Computed values

When a film of aluminum arsenate (01-12) on rhombohedral alumina(01-12) is calculated with r2SCAN+rVV10, the interface dipole is 0.55 eV.
We ran HSE on a vacancy on the Ga sublattice in BaSr2GaO4F (space group I4/mcm, no. 140) (remark: further charges may be stable) and found that its transition level above valence band (+1/-1) is 1.82 eV and its transition level below conduction band (+1/-1) is 3.91 eV.
When the 193Ir Mössbauer spectrum of Hf3NiIr2ZnGa2 (space group Amm2, no. 38) is calculated with r²SCAN, the quadrupole splitting (Ir) is 5.47 mm/s, the field gradient Vzz (Ir) is 35.4 ×10²¹ V/m² and the field gradient's asymmetry (Ir) is 0.08.
We ran r²SCAN on the 189Os Mössbauer spectrum of Na3OsO5 (space group P3121, no. 152) and found that its quadrupole coupling (Os) is 38.62 mm/s, its field gradient Vzz (Os) is 54.2 ×10²¹ V/m² and its field gradient's asymmetry (Os) is 0.87.
When Mn2VO3(PO4) (space group Cm, no. 8) is calculated with r2SCAN+U, the rms displacement at 298 K (Mn, a) is 0.086 Å, the rms displacement at 298 K (Mn, b) is 0.080 Å, the rms displacement at 298 K (Mn, c) is 0.092 Å, the rms displacement at 298 K (V, a) is 0.089 Å, the rms displacement at 298 K (V, b) is 0.074 Å and the rms displacement at 298 K (V, c) is 0.066 Å.
We ran r²SCAN on filled skutterudite CeFe4P12 (space group Im-3, no. 204) (at 600 K) and found that its frequency below which heat is carried in 100 nm grains (50%) is 172 cm-1 and its frequency below which heat is carried in 100 nm grains (90%) is 285 cm-1.
We ran r²SCAN on amorphous Al0.7Mg0.3O1.35 on 4H-SiC (remark: a learned potential made the glass) and found that its insulator density is 2.900 g/cm³ and its insulator's optical permittivity is 2.679.
When a Ca antisite on the Ti site in CaTi2O5 (space group Pbam, no. 55) (site 4h at 0.12 0.64 0.5) is calculated with r2SCAN with HSE06 band edges, the transition level above valence band (+4/+3) is 0.50 eV.